tetragonal MnPd6In (#123), neutral Pd-on-In antisite defect, 32-atom cell, chemical potentials of the pure elements by HSE06 (remark: doubtful: it includes the strain energy of another functional's geometry) => E_f 1.95 eV
trigonal In3Ga3As2Sb4 (#156), neutral vacancy on the In sublattice (site 1 of 3), 36-atom cell, chemical potentials of the pure elements by LDA (remark: doubtful: it includes the strain energy of another functional's geometry) => E_f 1.95 eV
Pd12AgSn3 (P4/mmm), neutral Ag-on-Sn antisite (site 1 of 2), 32-atom cell, from the pure elements by r2SCAN => E_f 1.84 eV
HfTa3Nb2N6 (P3m1), neutral Nb vacancy (site 2 of 2), 48-atom cell, from the pure elements by BEEF-vdW (remark: doubtful: it includes the strain energy of another functional's geometry) => E_f 1.97 eV